DFT results

1. Ga2In3P3Sb2 (Cm), (010) facet, 8.4 Å film: r2SCAN+D4 (remark: doubtful: it includes the strain energy of another functional's geometry) surface energy 0.65 J/m2
2. Ir2RuSi2 (P-3m1), (11-20) facet, 11.9 Å film: DFT-r2SCAN surface energy 2.31 J/m2
3. Ga2In2La3 (C2/m), (001) facet, 7.8 Å film: optPBE-vdW (remark: doubtful: it includes the strain energy of another functional's geometry) surface energy 0.88 J/m2
4. CrIr3 (P63/mmc), (0001) surface, 6.4 Å film: vdW-DF-C09 (remark: doubtful: it includes the strain energy of another functional's geometry) surface energy 3.52 J/m2
5. SnNbTa (I4mm), (100) facet, 8.8 Å film: DFT-r2SCAN surface energy 2.20 J/m2
6. ZnCuBa2 (R3m), (11-20) facet, 4.5 Å film: MACE-MPA-0 (machine-learned potential) surface energy 0.40 J/m2
7. CaSr4S5 (I4/mmm), (100) facet, 8.4 Å film: mBEEF (remark: doubtful: it includes the strain energy of another functional's geometry) surface energy 0.86 J/m2
8. MoW4Nb (Amm2), (110) facet, 7.8 Å film: DFT-PBEsol surface energy 3.66 J/m2
9. TiY5N6 (C2/m), (010) facet, 15.1 Å film: DFT-PBEsol surface energy 2.04 J/m2
10. Ta2Hf2C3 (R3m), (11-20) facet, 4.8 Å film: DFT-PBEsol surface energy 3.44 J/m2
11. Cu3Ti (P63/mmc), (0001) facet, 8.3 Å film: HISS (remark: doubtful: it includes the strain energy of another functional's geometry) surface energy 1.85 J/m2
12. AgAuZr2 (I4/mmm), (100) facet, 4.2 Å film: PET-MAD-S 1.6 (machine-learned potential) surface energy 1.51 J/m2